DFT-r2SCAN gives Ba substituting for Cs (Ba(Cs)) in CsYbCl3 [R-3m, No. 166] (sublattice concentration 1/7) a lattice constant a of 7.615 Å, a lattice constant c of 9.423 Å, a mean distance from the doped site to its 12 nearest neighbours of 3.674 Å and a change in volume per atom of -0.321 %.
DFT-r2SCAN predicts that L10 NiFe [P4/mmm] has a density of states within about 0.4 eV of the Fermi level of 0.627 states/eV per atom, a spin polarisation near the Fermi level of -57.16 % and a largest spin moment on one atom of 2.955 μB. Measurements on Fe0.5Ni0.5 (alloy, Fm-3m) find an ordered moment of 2.6 μB (for Fe, neutron diffraction and magnetometry).
rev-vdW-DF2 gives Ni substituting for Ga (Ni(Ga)) in Heusler Co2MnGa [Fm-3m, No. 225] (12.5% Ni substitution) a density of states within about 0.4 eV of the Fermi level of 0.798 states/eV per atom, a spin polarisation near the Fermi level of 37.58 %, a net spin moment of the cell of 35.17 μB and a largest spin moment on one atom of 2.619 μB.
DFT-HSE06 gives vanadium substituting for Zr in AlB2-type zirconium diboride [P6/mmm, No. 191] (sublattice concentration 1/8) a density of states within about 0.4 eV of the Fermi level of 0.140 states/eV per atom.
rVV10 predicts that PoBiBr [P3m1, No. 156] has a bulk modulus of 28 GPa.
DFT-HSE06 predicts that As substituting for Sn (As(Sn)) in tin(II) oxalate [C2/c, No. 15] (sublattice concentration 1/6) has a theoretical widest gap near the Fermi level of 2.293 eV, a theoretical gap between filled and empty levels of 0.324 eV, a net spin moment of the cell of 1 μB and a largest spin moment on one atom of 0.055 μB.
MACE-MPA-0 (machine-learned potential) gives CaZnO2 [P3_121, No. 152] an elastic constant C44 of 26.50 GPa, a Poisson's ratio (Hill average) of 0.394, a longitudinal speed of sound in a polycrystal of 5.653 km/s, a transverse speed of sound in a polycrystal of 2.366 km/s and an elastic Debye temperature of 327.4 K.
DFT-r2SCAN predicts that SrMoF6 [Fm-3m, No. 225] has a density of states within about 0.2 eV of the Fermi level of 0.979 states/eV per atom, a spin polarisation near the Fermi level of 100 % and a largest spin moment on one atom of 1.301 μB.
DFT-HSE06 predicts that the (100) surface of In4GaP4Sb [Imm2] (4.2 Å film) (remark: doubtful: it includes the strain energy of another functional's geometry) has a surface energy of 0.47 J/m2.
HISS predicts that a (001) slab of VCuAl (≈8 Å thick, Cu → Ag substitution at the outermost Cu sites) has a density of states within about 0.2 eV of the Fermi level of 0.458 states/eV per atom.
DFT-PBEsol predicts that Ca3PdIn3Ge2 [P-62m, No. 189] has a volume of 22.4 Å³/atom.
MACE-MPA-0 (machine-learned potential) gives the neutral In vacancy (V(In)) (next to 10 In and 2 Sn) in In5Sn [R32, No. 155] (supercell of 24 atoms, under tin-rich conditions) a defect formation energy of 0.33 eV.
DFT-r2SCAN gives RuZnCd5 [Immm, No. 71] (remark: doubtful: the cell and its end members may not have kept one structure) an energy of mixing from RuZn6 and RuCd6 in the Fm-3m structure of 39.41 meV/atom.
DFT-r2SCAN gives ScTa3Nb5 [Imm2, No. 44] an energy of formation of 0.08 eV/atom.
DFT-HSE06 gives I substituting for S (I(S)) (next to 2 Ac, 1 La and 3 Rb) in Rb2AcLaS4 [P2/m, No. 10] (sublattice concentration 1/16) a theoretical widest gap near the Fermi level of 3.478 eV and a theoretical gap between filled and empty levels of 0.000 eV.
DFT-PBEsol gives ordered Hf0.5Ti1.5P [I4mm, No. 107] an elastic constant C33 of 337.6 GPa, an elastic constant C44 of 90.11 GPa, a Poisson's ratio (Hill average) of 0.270, a longitudinal speed of sound in a polycrystal of 6.366 km/s, a transverse speed of sound in a polycrystal of 3.573 km/s and an elastic Debye temperature of 479.9 K.
PET-OMat-S (machine-learned potential) predicts that neutral Sb on the As site (Sb(As)) (site 2 of 2) in Ga6PAs2Sb3 [Cm, No. 8] (36-atom host supercell, chemical potentials taken from the elemental phases) has a defect formation energy of 0.49 eV.
r2SCAN+SOC gives the neutral Se vacancy (V(Se)) (site 2 of 2) in Bi3AsSe2 [C2/c, No. 15] (36-atom host supercell, chemical potentials taken from the elemental phases) (remark: doubtful: it includes the strain energy of another functional's geometry) a defect formation energy of 0.91 eV.
DFT-r2SCAN gives a (001) slab of SrIrO4 [C2/c, No. 15] (5.1 Å thin film) a work function of 5.03 eV.
vdW-DF3-opt2 predicts that a (100) slab of IrPdGe2 [Pmn2_1, No. 31] (10.9 Å thin film) has a work function of 4.87 eV.
HSE12s gives a free-standing 2D crystal of TaO2I [Cmcm, No. 63] (2L) a theoretical smallest direct gap of 1.885 eV and a hole mass (harmonic mean over directions) of 0.602 m_e.
PET-OMAD-S (machine-learned potential) predicts that Pd3C [P6322] has an energy of formation of 0.14 eV/atom.
DFT-PBEsol predicts that Sr6N2BiSb [Fm-3m, No. 225] has a theoretical band gap of 0.16 eV.
DFT-HSE06 gives the neutral O vacancy (V(O)) (site 2 of 4) in ordered Hf0.5Ti0.5GeO4 [Imm2, No. 44] (24-atom host supercell, chemical potentials taken from the elemental phases) (remark: doubtful: it includes the strain energy of another functional's geometry) a defect formation energy of 4.51 eV.